formula; space group; system; theory; remark; density of states within about 0.4 eV of the Fermi level [states/eV per atom]
Ga4N2AsSb; P-4m2; P substituting for Sb, 1 in 4; DFT-LDA; doubtful; 0.154